DFT results

Calculations on the reaction Ru(dmpd)2* + H* → Ru(dmpd)* + Hdmpd* on Ru(0001) precovered with 5.0 H per nm² (1.59 nm² cell, Hdmpd: 2,4-dimethyl-1,3-pentadiene, dmpd: 2,4-dimethylpentadienyl) with rev-vdW-DF2 (remark: the search may have missed a lower arrangement of the layer; the barrier may be too low, as DFT didn't follow the whole path; DFT didn't follow the whole path) yield a length of the breaking Ru-C bond in the transition state of 2.16 Å, a d(C–H) at the transition state for the incipient bond of 1.64 Å, an imaginary frequency of the transition state (magnitude, rigid slab) of 760 cm-1, a net Bader charge of the adsorbate at the transition state of -0.28 e and a zero-point energy contribution to the forward activation barrier of -0.18 eV.